First-principles data

- rhombohedral Co5PdPt2 (R3m, rhombohedral), at the lattice parameters of Co5PdNi2: PBEsol density of states within about 0.2 eV of the Fermi level 1.074 states/eV per atom, spin polarisation near the Fermi level -46.04 %, largest spin moment on one atom 1.707 μB
- orthorhombic NSnZr3 (Cmcm, orthorhombic), at the lattice parameters of Ti3SnN: PBEsol mean distance to the nearest neighbour 2.261 Å, mean distance from the Zr site to its 2 nearest neighbours 2.139 Å
- rhombohedral InSSc2 (R-3m, rhombohedral), uniaxial strain ∥ [1-100]: +3%, transverse dimensions constant: LDA density of states within about 0.2 eV of the Fermi level 0.493 states/eV per atom, mean Fermi velocity 3.976 10⁵ m/s, energy relative to the unstrained cell 8.080 meV/atom, uniaxial stress, positive in tension 4.222 GPa
- orthorhombic HfS2SnTe2 (Imma, orthorhombic), under biaxial strain of -2.4% in the (001) plane: PBEsol computed band gap 0.0 eV